DFT results

Within PET-OMAD-S (machine-learned potential), ordered MgSi0.75Ge0.25P0.5As1.5 [P1] is found to have a bulk modulus of 62 GPa.